First-principles data

Task: estimate the DFT-HSE06 result for a near-interfacial C_i defect in the SiO$_{2}$-on-4H-SiC(11$\bar{2}$0) structure (0.9 Å into the 4H-SiC from interface 1, bonded to 1 C + 2 Si at charge +2, bonded to 1 C + 3 Si at charge -2) (remark: one site in one model; a lower state of another sort isn't counted; the defect moves or rebonds away from this site; this method missed its lab check).
Answer: (+1/0) charge transition level above the VBM of 4H-SiC 0.77 eV, +1/0 defect level measured down from the conduction-band bottom of 4H-SiC 2.37 eV, Fermi level above the amorphous SiO$_{2}$ VBM at which charge states +1 and 0 have equal formation energy 3.17 eV and E$_{c}$ − E(+1/0), amorphous SiO$_{2}$ 4.30 eV